{"compound": "NpAsS", "space_group": "No. 129", "system": "(100) face, 5.7 Å film", "method": "PBEsol+SOC", "remark": "doubtful: differences from other cells or methods may come from unequal k-meshes, smearings or other settings", "surface energy [J/m2]": 1.27}